crystal; space group; method; result
LiCaBi2I; P4/nmm, tetragonal; r²SCAN+rVV10; "solar absorptance of a flat surface 36 %; negative of the ratio of the real to the imaginary part of the permittivity at 633 nm 3.17; 633 nm reflectivity 69 %; visible light transmission (VLT) at 10 nm film thickness 76 %; reflectance contrast between polarisations at 633 nm 67 points"
CaBeGe; P4/nmm, tetragonal; r²SCAN+rVV10; "solar absorptance of a flat surface 59 %; negative of the ratio of the real to the imaginary part of the permittivity at 633 nm 0.00; 633 nm reflectivity 40 %; visible light transmission (VLT) at 10 nm film thickness 27 %; reflectance contrast between polarisations at 633 nm 6 points"
TiCuSi; Pnma, orthorhombic; r²SCAN+rVV10; "solar absorptance of a flat surface 47 %; negative of the ratio of the real to the imaginary part of the permittivity at 633 nm 0.00; 633 nm reflectivity 50 %; visible light transmission (VLT) at 10 nm film thickness 26 %; reflectance contrast between polarisations at 633 nm 9 points; ⟨ε2^inter⟩ (λ = 800–2500 nm) 29.0"
SrPd2P2; I4/mmm; DFT (r2SCAN); "solar absorptance of a flat surface 51 %; negative of the ratio of the real to the imaginary part of the permittivity at 532 nm 0.02; 532 nm reflectivity 38 %; visible light transmission (VLT) at 10 nm film thickness 41 %; reflectance contrast between polarisations at 532 nm 35 points"